{"compound": "MnFe2TiO6", "space_group": "R3", "method": "r2SCAN+U with independent particles and r2SCAN+U's gap, at long wavelengths", "independent-particle birefringence Δn in the long-wavelength limit": 0.143, "zero-frequency IPA refractive index n(0)": 2.51}
{"compound": "CaAg₂O₄", "space_group": "I4₁/a, No. 88", "method": "r²SCAN", "crystallographic density D_x [g cm⁻³]": 5.99, "E_compound − E_competing phases [meV atom⁻¹]": -61, "cohesive energy [eV atom⁻¹]": 3.85}
{"compound": "Ba₄Pt₅Cd", "space_group": "C2/m, No. 12", "method": "linear response in r2SCAN", "electron-phonon mass enhancement parameter λ at the r2SCAN level": 0.14}
{"compound": "In₅As₃Se₃", "space_group": "Pmm2, No. 25", "method": "r2SCAN's bands fitted to HSE06's (with spin-orbit coupling)", "E_CBM − E_VBM of the bands used (HSE06+SOC) [eV]": 0.85}
{"compound": "Ta₉Fe₂₁Al₁₀", "space_group": "P4/nmm, No. 129", "method": "r²SCAN", "remark": "the magnetic order is undecided", "magnetization M [μB per atom]": 0.2}
{"compound": "Si₂B₃O₇N", "space_group": "R32, No. 155", "method": "r²SCAN", "magnetization M [μB per atom]": 0.0}
{"compound": "CuZn2GaSe4", "space_group": "I-4", "system": "(100) surface", "method": "r²SCAN", "surface energy σ [J m⁻²]": 0.9}
{"compound": "K2Mn4FeAlO12", "space_group": "C2/m", "system": "(11-4) surface", "method": "r2SCAN+U", "remark": "may be polar", "surface energy σ [J m⁻²]": 1.1}
{"compound": "YTc4Si", "space_group": "Cmcm", "method": "r2SCAN+rVV10", "magnetization M [μB per atom]": 0.0}
{"compound": "BaLa₂Si₂S₂(10-14) slab", "space_group": "R-3m, No. 166", "method": "r²SCAN", "electron work function [eV]": 2.9}
{"compound": "CsRbHfWB2O9", "space_group": "P21", "method": "r²SCAN", "cell volume per atom [Å³ per atom]": 18}
{"compound": "spinel Sn3N4", "space_group": "Fd-3m", "method": "HSE", "calculated bandgap energy [eV]": 1.6, "measured": "band gap = 1.6 eV (γ, spinel, direct, approximate)"}
{"compound": "Cs3K2SnP3", "space_group": "P21/c", "system": "temperature: 300, mass of: K, mass: 132.9", "method": "Boltzmann equation in r2SCAN+rVV10, with K's mass set to 132.9", "relative coherence contribution to the lattice thermal conductivity at 300 K (BTE, r2SCAN, one element's mass changed) [%]": 30.88, "r2SCAN BTE 4ph share of heat-carrying phonon scattering at T = 300 K with mass substitution on one element [%]": 10.9, "mean free path Λ_50 at which the normalized cumulative κ_lat reaches 0.5 (r²SCAN BTE, one element's mass modified, T = 300 K) [nm]": 24.3, "r2SCAN phonon thermal conductivity in the a direction at 300 K from Boltzmann transport theory with one element's mass artificially altered [W m-1 K-1]": 0.44, "κ_L along b at 300 K (r2SCAN, phonon BTE, modified mass for one element) [W m-1 K-1]": 0.41, "r²SCAN Boltzmann transport lattice thermal conductivity κ_lat along c at 300 K with an artificial mass for one element [W m-1 K-1]": 0.43}
{"compound": "Pt₆Sn₂B", "space_group": "Fm-3m, No. 225", "method": "r²SCAN", "crystallographic density D_x [g cm⁻³]": 16.58, "E_compound − E_competing phases [meV atom⁻¹]": 164, "cohesive energy [eV atom⁻¹]": 5.41, "electronic density of states at the Fermi level N(E_F) [per eV per atom]": 0.90}
{"compound": "La₃Ni₂N₃", "space_group": "I4/mmm, No. 139", "method": "r²SCAN", "cell volume per atom [Å³ per atom]": 17}
{"compound": "BaCaV₂O₇", "space_group": "Pnma, No. 62", "method": "r2SCAN+rVV10", "bulk modulus B_0 [GPa]": 59}